DFT results

| formula | space group | case | theory | remark | result |
|---|---|---|---|---|---|
| KYCo2O6 | P4/mmm | - | DFT-PBEsol | - | volumetric mass density 5.460 g/cm^3; avg. NN distance rNN 1.998 Å; lattice constant a 5.397 Å; unit-cell edge length c 3.569 Å; ⟨d⟩ from the Y site to its 8 NNs 2.453 Å |
| hcp germanium | P63/mmc | - | DFT-PBE | doubtful | mean magnitude of the group velocity on the Fermi surface 12.88 10⁵ m/s |
| RbAgF3 | Pm-3m | started as Pm-3m | DFT (LDA) | - | lattice constant a 4.257 Å; volumetric mass density 5.389 g/cm^3; avg. NN distance rNN 2.305 Å; minimum distance from Ag to any other atom 2.128 Å |
| defect chalcopyrite HgAl2Se4 | I-4 | +3% biaxial strain in the (110) plane | DFT-PBEsol | doubtful | ⟨ε∞⟩ 7.357; long-wavelength refractive index n∞ averaged over polarisation directions 2.712 |
| ordered SnSe0.5Te0.5 | P21/m | - | r²SCAN+rVV10 | - | atomic volume 29.8 Å³ per atom |
| LaInSc2O6 | R32 | - | MACE-MPA-0 (machine-learned potential) | - | ΔEf -3.09 eV/atom |
| 1:2 ordered perovskite barium magnesium niobate | - | -3.6% uniaxial strain along [0001], other dimensions held | DFT-PBEsol | - | direction-averaged hole mass mh (harmonic mean) 1.243 m_0; energy difference ΔE with respect to the unstrained lattice 16.60 meV/atom; tension-positive uniaxial stress -11.06 GPa |
| vacancy-ordered double perovskite rubidium hexachlorostannate | Fm-3m | -1.5% uniaxial strain along [110] | MACE-MPA-0 (machine-learned potential) | - | energy difference ΔE with respect to the unstrained lattice 0.283 meV/atom; tension-positive uniaxial stress -0.198 GPa |
| Cr4S3OBr4 | - | two-dimensional crystal, +1% biaxial strain in its plane | HSE03 | - | net magnetic moment μ 1.00 μB/atom |
| InAlSb2 | R-3m | - | PET-OMAD-S (machine-learned potential) | - | ΔEf 0.01 eV/atom |
| ordered Si3.5Ge0.5C3 | R3m | at 2 GPa | rev-vdW-DF2 | - | lattice constant a 3.058 Å; unit-cell edge length c 60.76 Å; volumetric mass density 3.454 g/cm^3; avg. NN distance rNN 1.923 Å; shortest Si–neighbor distance in the first coordination shell 1.874 Å; distance from Si to its farthest first-shell neighbor 1.907 Å |
| TiSnSSe3 | - | two-dimensional crystal, +1% uniaxial strain along a shortest lattice vector | DFT-PBE | without LO-TO splitting | highest phonon wavenumber at q = 0 (without LO–TO splitting) 328 cm^-1 |